Task: estimate the r2SCAN+rVV10 result for tricarbonyl(trimethylenemethane)ruthenium adsorbed on a-SiO2 in the dried state (surface concentration of free OH: 1.4/nm²) with Si sites that are strained and exposed (slab cell with a surface area of 1.45 nm²) (remark: one patch of a glass that a learned potential made; the slab has a lower form).
Answer: shortest O–H distance between the molecule and the surface (O in the molecule, H in the surface) 2.33 Å and Bader charge of the adsorbate -0.01 e